Hg4SrZn3O8 in R-3m
functional: PBEsol
directionally averaged hole effective mass (harmonic mean): 1.231 m_e
Hill shear modulus: 19.14 GPa
E_VRH: 53.86 GPa
C11: 118.0 GPa
C12: 55.75 GPa
C13: 73.12 GPa

α-lithium azide(010) slab, film 6.6 angstroms in thickness
functional: PBEsol+D3(BJ)
electron affinity: 1.6 eV

Hf₃ZrN₄ in P6̄m2, hexagonal, C_N (next to 6 Hf), substitution level 1/16
functional: r²SCAN
lattice parameter a: 3.153 Å
cell parameter along the c axis: 10.88 Å
average bond length at the dopant site (6 nearest neighbors): 2.258 Å
volumetric strain based on volume per atom: 0.514 %

Pb₆S₅Se in Pmmm, orthorhombic
functional: PBEsol
calculated energy gap between occupied and unoccupied states: 0.149 eV

Al₅As₃Sb₂(112̄0) slab in R3m, rhombohedral, film 8.3 angstroms in thickness
functional: r²SCAN+SOC
remark: doubtful: it includes the strain energy of another functional's geometry
surface energy γ: 0.7 J m⁻²

Sc3Zn2In in P4/mmm
functional: LDA
average DOS within approximately ±0.2 eV of the Fermi level: 0.831 states/eV per atom

SrMg₄La₅ in P4/mmm, tetragonal, neutral Mg_La (13-fold site), 40-site supercell, all Δμ = 0 relative to the elemental phases
functional: HSE06
remark: doubtful: it includes the strain energy of another functional's geometry
energy of formation: 0.3 eV

Hf₃Zr₂S₆Te₄ in Cm, monoclinic, sheet, 1L
functional: rVV10
cleavage energy: 0.3 J m⁻²